## CaP3O9 (space group C222_1, #20)
r²SCAN results
width of the fully spin-polarized energy window below the VBM: 0.05 eV
E_CBM(opposite spin) − E_CBM: 6.33 eV

## KCa2TcN4 (space group Pmn21)
r²SCAN results
splitting of the top two valence bands: 0.00 eV

## YCuZn (space group C2/m, #12)
r²SCAN results
elastic modulus c11: 115 GPa
elastic modulus c12: 61.4 GPa
elastic modulus c13: 59.8 GPa
elastic modulus c22: 149 GPa
elastic modulus c23: 59.9 GPa
elastic modulus c33: 122 GPa

## ordered ZnGa2.5Al2.5 (space group C2/m, #12)
r²SCAN results
volume per atom: 17 Å3/atom

## Na2MnNpTe4 (space group P2/m, #10)
r2SCAN+rVV10 results
3d orbital population per Mn atom (occupied states): 5.3
normalized first moment of the occupied Mn 3d projected density of states about E_F: -3.47 eV
6d orbital population per Np atom (occupied states): 2.2
5f orbital population per Np atom (occupied states): 4.1
normalized first moment of the occupied Np 5f projected density of states about E_F: -0.84 eV
5s orbital population per Te atom (occupied states): 1.8

## Na2S2O6·2H2O (space group Pnma)
r²SCAN results
electron effective mass along the b axis: 1.2 m_e
m_e* along a: 1.9 m_e
m_e*[001]: 4.9 m_e

## KYSnSe4 (space group P2_1, #4), 119Sn Mössbauer resonance
r2SCAN+rVV10 results
Sn isomer shift relative to CaSnO3 or SnO2: 1.49 mm/s
quadrupole splitting (QS) at the Sn site: -0.56 mm/s
EFG V_zz (Sn): 6.16 ×10²¹ V/m²
Sn-site field-gradient asymmetry parameter: 0.77

## TlMnFeCl6 (space group P312, #149)
HSE results
calculated lowest direct bandgap: 2.05 eV
calculated electronic band gap E_g with SOC included: 1.95 eV